Simulation summary

Crystal; Symmetry; Case; Method; Remark; Result
amorphous In-Ga-Zn oxide (In:Ga:Zn = 3:2:1); -; "O atom (bonded to 3 In and 1 Zn; 2.53 Å from the defect) at an O vacancy holding two H (charge +2; as one H on metal and a hydroxyl; the missing O was bonded to 2 In and 1 Ga; nearest metals In at 2.0 Å, In at 2.1 Å, Ga at 2.8 Å, Ga at 3.0 Å and Ga at 3.4 Å)"; r2SCAN meta-GGA; "such values missed their lab check; a learned potential made the glass"; "oxygen-17 quadrupolar coupling C_Q 2.87 MHz; EFG asymmetry parameter η 0.53"
non-crystalline In–Ga–Zn oxide with [In]:[Ga]:[Zn] = 5:1:3; -; In atom (bonded to 6 O at 2.14 to 2.46 Å), defect-free, quenched sample 5; r2SCAN meta-GGA; "such values missed their lab check, which had only other elements; a learned potential made the glass"; "C_Q(¹¹⁵In) 143 MHz; EFG asymmetry parameter η 0.83"
initially bare Si(100), with buckled dimers (p(2×2)), after adding 13.5 F per nm²; -; one impact of a neutral 25 eV Kr atom, incident along the normal, on a line that passes 0.72 Å from F 1.0 Å above the top and 1.81 Å from Si 0.2 Å below the top, slab at 0 K, depths below the host's highest atom, negative above it; r²SCAN molecular dynamics; one trajectory, not a mean; "distance between the projectile and the closest atom at time 55.9 fs 2.28 Å; distance between the projectile and the closest atom at time 76.8 fs 2.35 Å; distance between the projectile and the closest atom at time 235.9 fs 2.55 Å; distance between the projectile and the closest atom at time 337 fs 2.89 Å; distance between the projectile and the closest atom at time 421 fs 2.99 Å; distance between the projectile and the closest atom at time 541 fs 3.68 Å"
cubic Mo; Im-3m, #229; Si-F complex (substitutional Si and off-center substitutional F on two Mo sites), 108-site supercell, 3.28 Å apart, on lattice sites 3.15 Å apart, sharing 2 host neighbours, F beside 5 Mo; PBEsol on rescaled r²SCAN geometries; "the same calculation in r2SCAN missed its lab check on indium's pairs in Cu and Ag; may include binding to the vacancy beside F"; binding energy E_b (positive values indicate an attractive interaction) 0.153 eV
Al(C2H5)3 adsorbed on Al-terminated RuAl(100) precovered with 5.6 Cl per nm²; -; 1.07 nm² cell; RPBE//rev-vdW-DF2; "the same calculation in rev-vdW-DF2 missed its lab check on clean surfaces; the search may have missed a lower arrangement of the layer; it binds differently on the clean surface"; E_ads − E_ads(clean surface), positive if weaker 0.18 eV
4H-SiC; -; complex of a substitutional magnesium impurity at the silicon site and a substitutional titanium impurity at the silicon site, 4H polytype, charge -1, spin 1/2, on the quasi-cubic site of Si and the quasi-cubic site of Si, about C1 symmetry, nucleus: Si with 4 C at 1.85 to 1.88 Å, 1.85 Å from the atom with the most spin; PBEsol on HSE06 geometries; the isotropic part lacks core polarization; "isotropic hyperfine constant a(²⁹Si) 17.5 MHz; anisotropic HF interaction constant b for ²⁹Si (defined by A∥ = a + 2b) 0.37 MHz"
amorphous InGaZnO4 with a low mass density of 5.53 g cm⁻³; -; metal atom (of those within 4 Å) whose 1s level changes most at interstitial H (charge +1); LAK ΔSCF on r²SCAN geometries; "not checked against measurements; a learned potential made the glass; some sites include a lasting rearrangement of the glass"; "site-to-site variation (1σ) in the Ga 2p core-level shift across the 12 sites where the atom in question is Ga 0.27 eV; site-to-site variation (1σ) in the In 3d core-level shift across the 12 sites where the atom in question is In 0.32 eV"
Mg substituting for Al at the Σ5 (310)[001] symmetric tilt grain boundary in RhAl with the CsCl structure; -; one solute atom per 0.84 nm²; RPBE; not checked against measurements; Rice-Wang strengthening energy per solute atom (positive = strengthening, negative = embrittling), solute in its most stable site on either fracture surface -0.18 eV
wurtzite (B4) ZnO with a bare (10-10) surface; -; "Si atom (in SiH2; bonded to 2 H, and to 2 O of the surface) of the adsorbed product of the step SiH3* → SiH2* + H* (earlier: SiH3(NiPr2) dissociates at its bond to NiPr2), coverage 0.75 per nm²"; r²SCAN ΔSCF on r²SCAN+rVV10 geometries; "its lab check passed, but had no case like this; the product may have lower forms"; Si 2p3/2 core ionization energy (relative to the vacuum level of the surface with no adsorbate, calibrated using one experimental peak) 106.52 eV
decomposition of surface-bound Si2Cl6 to surface-bound SiCl2SiCl3 and Cl on Si-terminated IrSi(011) (b < a < c) bearing an F precoverage of 5.1 per nm²; -; 1.57 nm² cell; rev-vdW-DF2; "this method missed its lab check on clean surfaces' barriers; the saddle has no imaginary mode on a rigid slab; it binds differently on the clean surface"; ΔE_a,app (covered − clean), with gas-phase reference states 0.74 eV
cubic Sc2O3; -; interstitial argon, in the lowest form on its migration path; r2SCAN meta-GGA; not checked against measurements; defect relaxation volume for q = 0 20.0 Å3
fluorinated m-HfO2(-111) with 18.3 F/nm²; -; "reaction Hf* + 4 F* + HNMe2(g) → Hf vacancy + HfF3(NMe2)(g) + HF(g) at a top Hf atom (originally bonded to 6 F; already out on the surface, 6.3 Å from its lattice site), in a rebuilt form of the surface, 1.31 nm² cell"; HSE06-D3(BJ)//r²SCAN+rVV10; "r2SCAN+rVV10 missed its lab check on which materials etch; the surface has many rebuilt forms, and lower ones may exist; the surface is metastable, as it has a lower form"; ΔE_overall per atom removed 3.50 eV